Simulation summary

Crystal	Space group	Theory	Formation enthalpy [eV atom⁻¹]
ErPdTl	P-62m, no. 189	r2SCAN meta-GGA	-0.73
TiMn6Si6	P6/mmm	r2SCAN meta-GGA	-0.39